Calculations on ordered CoGe1.75Si0.25 [C2] with r²SCAN (remark: doubtful: it includes the strain energy of another functional's geometry) yield a ΔEf of -0.1 eV atom⁻¹.
Calculations on Al7CuRu8 [I4/mmm] (+1% biaxial strain in the (001) plane) with r²SCAN yield a DOS within ~0.4 eV of EF of 0.806 states/eV per atom, a strain energy per atom of 2.833 meV per atom and a mean in-plane stress σ∥ (positive = tensile) of 3.360 GPa.